DFT results

With r2SCAN, we obtain for the Ti-O pair (Ti on Ru's site and interstitial O) in Ru in No. 194 (supercell of 96 sites, d_pair = 1.83 Å, no host neighbors in common, CN(O–Ru) = 3) a closest O-Ru contact of 1.91 angstrom.